At the PBEsol on HSE06 geometries level, an O vacancy with 2 Al in place of 2 Hf beside it (charge -2; 1.3 Å into the monoclinic HfO2 from the interface; nearest its centre are Al at 1.2 Å, Al at 1.6 Å and O at 2.4 Å) in a stack of m-HfO<sub>2</sub>(001) on a-SiO<sub>2</sub> (remark: atoms' shifts narrowly missed their lab check; one small model of the interface; includes a wider rearrangement of the stack) shows an initial-state O 1s core-level shift (CLS) in binding energy due to the defect for a single atom at 3.0 Å from its centre (lower in value of 2 inequivalent sites there) of -1.08 eV, a defect-induced O 1s core-level binding energy shift (initial-state approximation, single atom at 3.0 Å from the defect centre, higher-valued of 2 groups there) of -0.61 eV, a defect-induced Si 2p BE shift in the initial-state approximation (one atom, 3.0 Å from the defect center) of -0.80 eV, an initial-state O 1s core-level shift (CLS) in binding energy due to the defect for a single atom at 3.2 Å from its centre (lower in value of 2 inequivalent sites there) of -1.59 eV, a defect-induced O 1s core-level binding energy shift (initial-state approximation, single atom at 3.2 Å from the defect centre, higher-valued of 2 groups there) of -1.17 eV and a defect-induced Hf 4f BE shift in the initial-state approximation (one atom, 3.2 Å from the defect center) of -0.69 eV.